Calculated properties

| crystal | symmetry | system | functional | remark | result |
|---|---|---|---|---|---|
| Al$_6$Re | Cmcm | stoichiometric composition | r2SCAN + transition-state theory with r2SCAN vibrations | this method missed its lab check on diffusion in compounds; a lower path may exist | diffusion activation energy Q of Re in the c direction at 300 °C (net atomic transport, not tracer) 4.35 eV; lg D of Re parallel to c at 100 °C, mass-transport diffusivity rather than tracer diffusivity, D in cm² s⁻¹ -56.4; lg D of Re parallel to c at 300 °C, mass-transport diffusivity rather than tracer diffusivity, D in cm² s⁻¹ -35.9; lg D of Re parallel to c at 400 °C, mass-transport diffusivity rather than tracer diffusivity, D in cm² s⁻¹ -30.2; frequency factor D$_0$ for net transport of rhenium along c, as distinct from tracer diffusion 200 cm²/s; activation volume of the non-tracer, net-transport diffusivity of Re in the [001] direction -1.12 atomic volumes |
| gaseous Co(CF3)(CO)4 | - | name: tetracarbonyl(trifluoromethyl)cobalt | G0W0@ωB97X-D3(BJ)//ωB97X-D3(BJ) | not checked against measurements | binding energy of the occupied level numbered 1 from the HOMO, degenerate sets counted once 9.0 eV; binding energy of the occupied level numbered 2 from the HOMO, degenerate sets counted once 10.4 eV; binding energy of the occupied level numbered 3 from the HOMO, degenerate sets counted once 11.2 eV; binding energy of the occupied level numbered 4 from the HOMO, degenerate sets counted once 14.5 eV; binding energy of the occupied level numbered 5 from the HOMO, degenerate sets counted once 14.9 eV; binding energy of the occupied level numbered 6 from the HOMO, degenerate sets counted once 15.6 eV |
| reaction Rh(CH2CHCHCH2)Cp(g) + 15/2 H2(g) → Rh(s) + CH2CHCHCH2(g) + 5 CH4(g) | - | - | r2SCAN+rVV10//rev-vdW-DF2 | this method missed its lab check, putting depositions too far uphill | ΔE$_{el}$ for the reaction -6.77 eV; reaction free energy ΔG(T = 200 °C, p$_i$ = 1 bar for each gas) -4.65 eV; reaction free energy ΔG(T = 300 °C, p$_i$ = 1 bar for each gas) -4.44 eV; reaction free energy ΔG(T = 400 °C, p$_i$ = 1 bar for each gas) -4.21 eV |
| IrSi | Pnma | migration of the W interstitial, cell setting with b < a < c | PBEsol on r2SCAN geometries | not checked against measurements | energy barrier for migration parallel to [010] 1.55 eV; migration barrier within the (100) plane 1.55 eV; E$_m$ (3D) 1.56 eV; formation energy of the highest transition state for W migration, referenced to bulk W 5.17 eV |
| cluster of 6 Sb atoms on adsorbate-free Ge(100) in the p(2×2) buckled-dimer reconstruction | - | lowest-energy structure found, unreacted with the surface | DFT (PBEsol) | the same calculation in r2SCAN+rVV10 missed its lab check | mean adsorption energy per atom relative to free atoms (positive = exothermic) 3.43 eV; ΔE of fission into supported clusters of size 4 and 2 -0.03 eV; ΔE of fission into supported clusters of size 3 and 3 1.14 eV |
| a free-standing (010) film of 6 cation layers cut from antipolar orthorhombic (Pbca) Hf0.5Zr0.5O2 | - | indexed on a 10.0 × 5.2 × 5.1 Å cell, Hf and Zr in alternate planes, with 2 HF taken up on each face per 51 Å² cell | PBEsol on r2SCAN+rVV10 geometries | not checked against measurements; sensitive to the arrangement of H | size of the vacuum-level shift from one face to the other 0.06 eV |
| alpha-Al$_2$O$_3$ | - | point defect $\mathrm{Zr_{Al}}$, total magnetization (μB): 1 for q = 0, 2 for q = -1 | r2SCAN meta-GGA | from an extrapolated curve; such values missed their lab check | ΔE$_{rel}$ at q = -1, initial geometry q = 0 1.13 eV; HR factor, q = -1, starting at the q = 0 geometry 15 |
| β-Ga2O3 | C2/m | C on O's site next to interstitial Li, charge 0, spin 1/2, on the O site with 4 Ga at a mean 2.01 Å, about C1 symmetry, nucleus: Li with 3 O at 1.78 to 1.89 Å, 1 C at 2.17 Å and 2 Ga at 2.27 to 2.33 Å, part of the defect, 2.17 Å from the atom with the most spin | PBEsol on HSE06 geometries | this charge is never the stable one | ⁷Li Fermi contact coupling A$_{iso}$ -1.11 MHz; anisotropic ⁷Li hyperfine constant b (A∥ = a + 2b) 1.63 MHz; e²qQ/h for ⁷Li -0.25 MHz; Voronoi atomic spin population ρ 0.003 electrons |
| chlorine interstitial in the subsurface region of Ti(0001) | - | areal chlorine concentration 1.9 nm⁻², lowest-energy configuration with the atom in the first 2.15 Å below the surface | rev-vdW-DF2 | magnetic, but relaxed without spin | maximum atomic displacement d$_{max}$ in the host 0.80 Å; lattice distortion energy of the host 1.83 eV |
| rhombohedral LaAlO$_3$ | - | $\mathrm{Ca_{La}}$–$\mathrm{V_{O}}$ center, lowest formation energy configuration for each q | DD-r2SCAN | rough, as the host's stress is far from linear; not checked against measurements | P$_{min}$ (q = +1, E$_F$ at VBM), lowest principal value of the elastic dipole tensor P$_{ij}$ (P > 0 for expansion) -6.4 eV; elastic dipole P$_{mid}$ (intermediate eigenvalue, positive for outward expansion of the crystal), charge +1, E$_F$ = VBM -2.5 eV; highest elastic dipole principal value for the defect with charge +1, Fermi level at the top of the valence band (expansion positive) -2.1 eV |
| reaction Al(CH3CH(CH2)CH3)3Cl* → Al(CH3CH(CH2)CH3)2Cl* + CH3CH(CH2)CH3* on Al/Cu-terminated η2-CuAl(001) (axes b < c < a) | - | - | harmonic transition-state theory on optB88-vdW//rev-vdW-DF2 | the same calculation in rev-vdW-DF2 missed its lab check on barriers | 200 °C forward rate constant, log10(k/s⁻¹) 5.3; 300 °C forward rate constant, log10(k/s⁻¹) 6.7; 400 °C forward rate constant, log10(k/s⁻¹) 7.7; common logarithm of the rate constant of the back reaction in s⁻¹ per site, at 300 °C and unit coverages -1.1 |
| amorphous In-Ga-Zn-O (In:Ga:Zn = 2:1:1) | - | O atom (bonded to 2 In and 1 Ga at 1.81 to 2.17 Å), sample 8, generated by quenching, no defect introduced | LAK on r2SCAN geometries | such values missed their lab check; a learned potential made the glass | C_Q (e²qQ/h) of ¹⁷O 4.30 MHz |
| wurtzite AlN | P6$_3$mc | $\mathrm{S_{N}}$–$\mathrm{V_{Al}}$ center, charge 0, spin 1, about Cs symmetry, nucleus: Al with 3 N at 1.86 to 1.87 Å and 1 S at 2.25 Å, 3.83 Å from the atom with the most spin, mean of 2 alike | DD-PBE0 on HSE06 geometries | the isotropic part lacks core polarization | isotropic component of the aluminum-27 hyperfine interaction 2.04 MHz; ²⁷Al anisotropic hyperfine constant b (A∥ = a + 2b) 0.80 MHz |
| amorphous In-Ga-Zn-O (In:Ga:Zn = 3:2:1) | - | Ga atom (with a share of the trapped electrons; neighbours O at 1.81, 1.88 and 1.89 Å; nearest metal Zn at 2.70 Å; 3.35 Å from the defect) at interstitial H (charge -1; as a hydroxyl; nearest metals Zn at 2.2 Å, Zn at 2.4 Å, Zn at 2.5 Å, In at 3.0 Å and In at 3.1 Å) | HSE06 ΔSCF on r2SCAN geometries | not checked against measurements; a learned potential made the glass; the structure isn't a minimum in HSE06; it may ionize in a larger cell; metals trap two of the electrons, and in HSE06 such forms are almost never as stable as charge +1; without the cell's charged background, about 0.2 eV higher per unit of positive charge | Ga 2p core-level shift (CLS) from the mean Ga binding energy in the pristine film -0.49 eV |
| GaMe3 adsorbed on amorphous Si3N4 with 4.3 F and 4.3 NH per nm² | - | adsorbed without dissociation, 0.86/nm² | r2SCAN+rVV10 | one small patch, and a learned potential made the glass; the surface is metastable, as it has a lower form | Bader charge on the adsorbate (net, positive for electron loss) -0.05 e; shift in the local vacuum level above the surface upon adsorption 0.65 eV |
| wurtzite ZnO | P6$_3$mc | $\mathrm{Ag_{Zn}}$–$\mathrm{H_{i}}$ center, charge +1, spin 1/2, about Cs symmetry, nucleus: O with 4 Zn at 1.96 to 2.04 Å, 3.09 Å from the atom with the most spin | DD-PBE0 on HSE06 geometries | sensitive to the k-mesh | a$_{iso}$(¹⁷O) -8.76 MHz; anisotropic ¹⁷O hyperfine coupling constant b (A∥ = a + 2b) -2.19 MHz; quadrupolar coupling constant χ of oxygen-17 0.39 MHz; Voronoi atomic spin population ρ 0.013 electrons |
| (101) surface of α-cristobalite SiO$_2$ with 4.9 Q³ silanols/nm² | - | band of the Hf-N stretch of N bonded to two C and Hf (mixed with the rock of CH3 bonded to N; symmetric N-C stretch of CH3 bonded to N; 2 modes per cell) at the reacting site after the step Zr-O-H* + Hf(NMe2)4 → Zr-O-Hf(NMe2)3* + HNMe2 (earlier: ZrCl4 binds at O-H and loses Cl as HCl, then H2O replaces the grafted group's Cl with OH, releasing HCl (three times)), 1.6 nm² per periodic cell | rev-vdW-DF2 | the product may have lower forms | average length of the stretching bonds 2.041 Å |
| one oxygen atom introduced into the amorphous Ni$_{55}$W$_{45}$ structure | - | averaged over cells, tunneling neglected | RPBE + harmonic transition-state theory on rescaled r2SCAN geometries and vibrations | not checked against measurements; the glass itself settled at a site, which makes this unsure; a cell of the glass isn't fully settled; the settled glass's own saddles weren't calculated, which makes the barrier unsure; a most stable site has a host atom moved to another place, and a lower one may have been missed; for H in metallic glasses such barriers are mostly above the measured ones; a learned potential made the glass; may be off by several orders of magnitude | log10 of the diffusion coefficient in m²/s at 25 °C -37.8; log10 of the diffusion coefficient in m²/s at 100 °C -31.6; log10 of the diffusion coefficient in m²/s at 400 °C -20.6 |
| amorphous In-Ga-Zn-O (In:Ga:Zn = 1:3:6) | - | O atom (neighbours Zn at 1.94 Å (which has 4 O), Zn at 1.96 Å (4 O), Zn at 1.97 Å (4 O), In at 2.36 Å (6 O)), quenched, defect-free, sample ID 8, 1 eV broadening applied, energy calibrant: measured ZnO peak | r2SCAN with a full core hole | not checked against measurements; a learned potential made the glass | O K-edge absorption cross section at the 1st of 4 peaks 1.05 Mb; X-ray absorption cross-section σ at the 2nd of 4 O K-edge peaks 1.09 Mb; absolute height of the 3rd of 4 oxygen K-edge absorption peaks 0.67 Mb; σ$_{peak}$ (O K-edge, peak 4 of 4) 0.56 Mb |
| amorphous ZrO$_2$ on an amorphous Al$_2$O$_3$ substrate | - | Al atom (bonded to 4 O at 1.76 to 1.82 Å; 2.7 Å from the defect's centre; 3.1 Å into the amorphous Al2O3 from the interface) at an O vacancy (charge +2; 4.2 Å into the amorphous Al2O3 from the interface) in a stack | PBEsol ΔSCF on HSE06 geometries | atoms' shifts narrowly missed their lab check; one small model of the interface; includes a wider rearrangement of the stack; the frozen core made Al's shifts 12% off in test molecules | Al 2p core-level shift relative to the same atom in the defect-free structure 0.56 eV; Al 2p binding-energy shift excluding final-state screening, vs. the same atom with no defect 0.53 eV; Al 2p chemical shift due to final-state effects, relative to the same atom in the defect-free system 0.03 eV |
| adsorbate-free Cu(110) surface | - | ordered monolayer of the thiol C4H10S (R-SH → RS* + ½ H2, R = butyl), 1-molecule cell, 3.72 molecules/nm² | rev-vdW-DF2 | not checked against measurements | work function of the bare surface 4.74 eV |
| bare ZnS(110) (zinc-blende phase) | - | etch step *SH + *SH → *S + H2S(g) (H2S forming from SH and a neighbouring SH; once the site has reacted with 2 HBr), 1.22 nm² slab cell | RPBE//r2SCAN+rVV10 | not checked against measurements; the initial surface may have a lower form | net reaction energy after product desorption 0.46 eV; E$_{rxn}$ to the adsorbed product state 0.04 eV |
| Ta(110)/w-Ga$_{0.67}$Sc$_{0.33}$N(0001)/Ta(110) capacitor in short circuit | - | 8 cation planes, ordered, zigzag minority-cation chains, bcc Ta matched to film, single domain | LDA on r2SCAN+rVV10 geometries | the same calculation in r2SCAN+rVV10 missed its lab check; the electrode is strained by up to 6.4%; an interface reacted; rough, as the potential in the film isn't linear; includes any change in the interface's bonding | n-type Schottky barrier for P away from the electrode relative to P toward it 0.12 eV |
| the reaction AlH3(N(CH3)3)* → AlH2(N(CH3)3)* + H* on Al/Ni-terminated NiAl(110) precovered with 3.7 (Cp) per nm² | - | 1.64 nm² cell | r2SCAN+rVV10//rev-vdW-DF2 | the same calculation in rev-vdW-DF2 missed its lab check on clean surfaces' barriers; the layer rearranges into a higher form than its reference, and a lower one may exist | intrinsic activation energy of the surface step, from the adsorbed reactant 0.09 eV; transition-state level on the energy profile, with the gas-phase reactant as zero -1.13 eV |